Computed values

* YCu<sub>2</sub>Si<sub>2</sub>, thin (100)-oriented layer, thickness ≈ 8 Å, Ni substituted for the outermost Cu: HSE06 computed band gap 0.00 eV
* Sr<sub>2</sub>Cu<sub>3</sub>S<sub>4</sub>O [#44]: r²SCAN density 4.546 g/cm³, mean distance to the nearest neighbour 2.374 Å, lattice constant a 3.858 Å, lattice constant b 4.640 Å, lattice constant c 20.82 Å, mean distance from O to its 2 nearest neighbours 2.135 Å
* ordered MgS<sub>0.5</sub>Se<sub>0.5</sub> [#59], (100) surface plane, 9.4 Å thick: LDA computed band gap 0.86 eV
* ZrCrGe [#189]: GGA-PBEsol lattice constant a 6.750 Å, lattice constant c 3.661 Å, density 7.444 g/cm³, mean distance to the nearest neighbour 2.586 Å, shortest distance between two atoms 2.458 Å
* Y<sub>3</sub>RhZn<sub>2</sub> [#123], neutral Y vacancy (8-fold site), 24-atom supercell, referenced to the pure elements: MS1 (remark: doubtful: it includes the strain energy of another functional's geometry) formation energy 2.48 eV
* Hf4ZrSnN8 [Amm2]: PET-OMAD-S (machine-learned potential) highest zone-centre vibration of the computed cell 726.4 cm⁻¹
* CaMg<sub>6</sub>Gd [#187]: mBEEF net magnetic moment 1.04 μB per atom
* Ta<sub>4</sub>Nb<sub>3</sub>V [#123], neutral Nb-on-vanadium antisite, cell size N<sub>atoms</sub> = 32: GGA-PBEsol density of states within about 0.4 eV of the Fermi level 1.380 states/eV per atom
* MnPtCuAl, thin (110)-oriented layer, thickness ≈ 11 Å: HISS density of states within about 0.2 eV of the Fermi level 0.305 states/eV per atom, spin polarisation near the Fermi level -9.48 %, largest spin moment on one atom 4.496 μB
* Ag2SiTe3 [Cmc21]: SCAN computed band gap 0.73 eV
* KAuSe [#63], (100) surface plane, 9.7 Å thick: optPBE-vdW (remark: doubtful: it includes the strain energy of another functional's geometry) surface energy 0.29 J/m²
* CsGeBiBr6 [P312], (11-20) surface, 3.6 Å film: r²SCAN ionization potential 6.53 eV
* TiTa2AlC2 [P63/mmc]: r²SCAN+SOC density of states within about 0.4 eV of the Fermi level 0.267 states/eV per atom
* Ba2Cu4SnSb3 [P-4m2], neutral B interstitial, 30-atom cell: GGA-PBEsol density of states within about 0.4 eV of the Fermi level 0.350 states/eV per atom
* Sc<sub>4</sub>CSeS<sub>2</sub> [#65]: PET-MAD-S 1.6 (machine-learned potential) transverse speed of sound in a polycrystal 4.179 km/s, elastic Debye temperature 533.8 K
* Tl2PtCl5Br [I4mm]: MACE-MPA-0 (machine-learned potential) bulk modulus 8 GPa